[LDA] rhombohedral ZnSiAs2 (zinc silicon arsenide) in R3m, at 6 GPa: mean density of states in a window of roughly ±0.2 eV centred on E_F = 0.131 states/eV per atom
[rMS-RPBEl] α-tungsten diphosphide, +3% biaxial strain parallel to (100), zero out-of-plane strain: mean density of states in a window of roughly ±0.2 eV centred on E_F = 0.295 states/eV per atom, strain energy E_s = 35.38 meV/atom, mean biaxial stress (tension positive) = 12.18 GPa
[r²SCAN] tetragonal Y2ScMg in P4mm: mean density of states in a window of roughly ±0.2 eV centred on E_F = 1.369 states/eV per atom, average v_F = 1.959 10⁵ m/s, directionally averaged bare plasma frequency = 2.547 eV, in-plane Drude plasma frequency = 2.614 eV, unscreened plasma frequency along c = 2.407 eV, directionally averaged resistivity–mean free path product = 18.56 10⁻¹⁶ Ω m²
[HSE06] Nb2CSi in Pmn21: mean density of states in a window of roughly ±0.2 eV centred on E_F = 0.261 states/eV per atom